Computed values

C6H6In2F2O4 in P-1
functional: rVV10
remark: doubtful
hole mass (harmonic mean over directions): 3.261 m_e

Y6In2N in Fm-3m, no. 225
functional: HSE06 hybrid DFT
remark: doubtful: it includes the strain energy of another functional's geometry
formation energy: -0.75 eV per atom

Zn4SSe2Te in P-4m2, no. 115
functional: DFT (PBEsol)
formation energy: -0.61 eV per atom

Ta2MnPd9 in I4/mmm, -2.4% uniaxial strain along [100]
functional: MACE-MPA-0 (machine-learned potential)
remark: not the ground state
energy relative to the unstrained cell: 8.028 meV/atom
uniaxial stress, positive in tension: -7.221 GPa

beta1-K2ThF6
functional: r2SCAN meta-GGA
volume: 15.8 Å³ per atom

AgS2TaO7 in Cmcm, no. 63, (100) in-plane biaxial strain of +0.8%
functional: rev-vdW-DF2
hole mass (harmonic mean over directions): 3.919 m_e
energy relative to the unstrained cell: 0.525 meV/atom
mean in-plane stress, positive in tension: 0.985 GPa

Cu2MnSiS3Se in Cm, at 5 GPa
functional: HSE06 hybrid DFT
largest spin moment on one atom: 4.440 μB

NbOBrI2 in C2/m, no. 12, P = 2 GPa
functional: HSE06+D3
volume: 27.2 Å³ per atom

Pd in Im-3m
functional: DFT-LDA
density of states within about 0.2 eV of the Fermi level: 1.194 states/eV per atom
mean Fermi velocity: 5.100 10⁵ m/s

Bi2CN2O2 in P-3m1
functional: SevenNet-l3i5 (machine-learned potential)
formation energy: -0.51 eV per atom

C6FI2N3O6 in C2, no. 5
functional: r²SCAN+D4
hole mass (harmonic mean over directions): 4.333 m_e

Pd3Ag2Bi in Cmmm, no. 65
functional: PET-OMat-S (machine-learned potential)
volume: 17.8 Å³ per atom